Calculated properties

HfTiPdCu (P4mm), (1 1 0) face, 9.1 Å thick
functional: DFT-r2SCAN
density of states N(E) averaged over approximately E$_{F}$ ± 0.2 eV: 0.690 states/eV per atom

iron disilicide (P4/mmm), indium incorporated on the silicon sublattice (InSi), site fraction 1/16
functional: PBEsol+DMFT
largest screened d-shell local moment in the paramagnetic phase: 0.179 Bohr magnetons
maximum equal-time d-shell moment: 1.594 Bohr magnetons

Hf$_{2}$TaMoSi$_{2}$ (Pmn2$_{1}$), neutral vacancy on the hafnium sublattice (VHf) (9-fold site), 24-site supercell
functional: optB86b-vdW
density of states N(E) averaged over approximately E$_{F}$ ± 0.4 eV: 0.492 states/eV per atom

TaNi5 (C2/m), (100) surface, 15.2 Å film
functional: optB88-vdW
remark: doubtful: it includes the strain energy of another functional's geometry
surface energy σ: 2.8 J m-2

RbKGe$_{2}$H$_{6}$ (Pm)
functional: DD-RSH-CAM
calculated E$_{g}$: 4.3 eV

Ca$_{2}$PdIn (P4/mmm), neutral hydrogen at an interstitial site (H$_{i}$), 32-site supercell
functional: DFT-r2SCAN
density of states N(E) averaged over approximately E$_{F}$ ± 0.4 eV: 0.481 states/eV per atom

HfPt2 (I4/mmm), (110) surface, 12.1 Å film
functional: DFT-r2SCAN
density of states N(E) averaged over approximately E$_{F}$ ± 0.2 eV: 0.367 states/eV per atom

Cd$_{3}$Hg$_{2}$S$_{5}$ (Imm2)
functional: PET-OMat-S (machine-learned potential)
formation energy per atom: -0.4 eV/atom

Nb$_{4}$ZnAlC$_{2}$ (P$\bar{6}$m2)
functional: MS1
density of states N(E) averaged over approximately E$_{F}$ ± 0.4 eV: 0.423 states/eV per atom

SnGe3C2 (P3m1), (11-20) surface, 5.4 Å film
functional: DFT-HSE06
workfunction: 4.6 eV

MgScNi$_{4}$ (F$\bar{4}$3m), neutral vacancy on the magnesium sublattice (VMg), 24-atom supercell, elemental reference states
functional: DFT-HSE06
remark: doubtful: it includes the strain energy of another functional's geometry
defect formation enthalpy ΔH$_{f}$: 2.0 eV

V$_{6}$FeIr (Pm$\bar{3}$), neutral iron-on-vanadium antisite (Fe$_{V}$), 32-site supercell
functional: DFT-r2SCAN
remark: doubtful
density of states N(E) averaged over approximately E$_{F}$ ± 0.4 eV: 0.774 states/eV per atom
spin polarization ratio near the Fermi energy: 7.45 %
maximum site-projected spin moment: 2.288 Bohr magnetons

pyrite-type GeN2 (Pa-3), (110) surface, 5.0 Å film
functional: MS-B86bl
surface energy σ: 2.2 J m-2

Mg$_{2}$LaAg (F$\bar{4}$3m)
functional: MS-B86bl
density of states N(E) averaged over approximately E$_{F}$ ± 0.4 eV: 0.592 states/eV per atom

Nb$_{2}$Cu (I4/mcm), (1 0 1) face, 13.3 Å thick
functional: DFT-PBEsol
workfunction: 4.2 eV

BeCuAgCl$_{4}$ (I$\bar{4}$)
functional: PET-OMAD-S (machine-learned potential)
S-wave velocity of the polycrystalline material: 1.433 km/s
elastic Debye temperature θ$_{D}$: 171.8 K

Hf$_{5}$S$_{6}$Se$_{2}$Te$_{2}$ (Cm), lutetium incorporated on the hafnium sublattice (LuHf) (next to 4 S, 1 Se and 1 Te), site fraction 1/10
functional: rev-vdW-DF2
remark: doubtful: it includes the strain energy of another functional's geometry
ΔE$_{sub}$: -0.5 eV

Hf$_{3}$Se$_{4}$Te$_{2}$ (C2/m)
functional: rVV10
bulk modulus K: 31 GPa

Co3Cu (P3m1)
functional: DFT-PBEsol
density of states N(E) averaged over approximately E$_{F}$ ± 0.4 eV: 0.916 states/eV per atom
spin polarization ratio near the Fermi energy: -55.71 %
maximum site-projected spin moment: 1.610 Bohr magnetons

GeGaSbSe (P3m1), sheet, 2 layers
functional: DFT (LDA)
remark: doubtful
ionization energy: 5.1 eV

ZrHf2Ta2Co (I-4m2)
functional: DFT-PBEsol
density of states N(E) averaged over approximately E$_{F}$ ± 0.4 eV: 1.055 states/eV per atom
ΔE$_{mix}$ vs. P4/mmm ZrHf$_{4}$Co and P4/mmm ZrTa$_{4}$Co: 24.70 meV/atom

NdTeCl, (001) thin film, ~8 Å thick, outermost Te replaced by S
functional: DFT-PBEsol
ionization energy: 5.5 eV

dizirconium silicide (I4/mcm), tin incorporated on the silicon sublattice (SnSi), site fraction 1/8
functional: r²SCAN+SOC
density of states N(E) averaged over approximately E$_{F}$ ± 0.4 eV: 0.533 states/eV per atom

SrCaNI (P$\bar{6}$m2), neutral vacancy on the strontium sublattice (VSr), 32-site supercell
functional: DFT-PBEsol
calculated largest energy gap near the Fermi level: 2.007 eV
calculated gap between the highest occupied and lowest unoccupied levels: 0.000 eV